First-principles data

Crystal, Space group, System, Method, Result
KHBr₂, "I4/mcm, #140", +4.5% [001]/[100] shear strain, PBE0, theoretical smallest direct gap 6.174 eV
1T-hafnium(IV) telluride, -, +1.6% strain applied along the [112̄0] axis, OFR2, density of electronic states g(E) within roughly 0.2 eV on either side of the Fermi level 0.186 states/eV per atom; avg. Fermi velocity vF 3.461 10⁵ m/s
hexagonal tantalum heminitride, "P3̄1m, #162", +1.2% strain applied along the [11̄00] axis, HSE12, density of electronic states g(E) within roughly 0.2 eV on either side of the Fermi level 0.237 states/eV per atom; E(ε) − E(0) 2.188 meV/atom; uniaxial normal stress (compression negative) 4.859 GPa
HfZrTi2Se8, -, sheet, TASK, electron affinity χ 5.20 eV